Calculated properties

At the r2SCAN+rVV10 level, Li₂AgSb(110) with a ScAuSn(110) overlayer shows a work of interfacial separation of 2.09 J/m², a smallest cross-interface atomic separation of 2.72 Å and an interface dipole Δ of 0.324 eV.
According to r2SCAN+rVV10, zinc metavanadate (001) with a magnesium metavanadate (001) overlayer, coincidence cell 2 has a work of interfacial separation of 1.74 J/m², a smallest cross-interface atomic separation of 2.11 Å and an interface dipole Δ of 0.0620 eV.